Computed values

CuFeSe2 [P3m1], (11-20) surface, 5.9 Å film
functional: DFT (PBEsol)
work function: 5.4 eV

bcc Fe(111) surface, film thickness 8.9 Å
functional: DFT-LDA
work function: 4.4 eV
lab value: work function 4.3 eV (single crystal, (111) face)

YCo2Ge2(100) surface [I4/mmm], film thickness 7.8 Å
functional: DFT (PBE)
work function: 4.1 eV

ZrGa2-type TiAl2(010) surface, film thickness 17.9 Å
functional: DFT-LDA
work function: 4.5 eV